With r2SCAN, we obtain for pseudowollastonite-type SrSiO3 a clamped-ion permittivity ε_∞ computed with the r2SCAN functional of 2.64.
With r2SCAN, we obtain for Cs2Zn3S4 (Ibam) a clamped-ion permittivity ε_∞ computed with the r2SCAN functional of 4.34.